Compound & Theory & Remark & Thermodynamic threshold (T = 0 K) [eV] \\
\hline
polar dissociation of an isolated BH(CO) molecule to BH⁻ and CO⁺ by electron impact & r²SCAN-D4//ωB97X-D3(BJ) & not checked against measurements & 16.15 \\
gas-phase dissociative electron attachment e⁻ + RuCp(SiH3)(CO) → Ru(SiH3)(CO) + Cp⁻ & PBE0-D3(BJ)//ωB97X-D3(BJ) & not checked against measurements & 2.43 \\
loss of O⁻ from NO$_2$ on gas-phase electron attachment to leave neutral NO & CCSD(T)//ωB97X-D3(BJ) & not checked against measurements & 1.62 \\
gas-phase dissociative electron attachment e⁻ + GaCpMe2 → GaMe2 + Cp⁻ & PBE0-D3(BJ)//ωB97X-D3(BJ) & not checked against measurements & 1.16 \\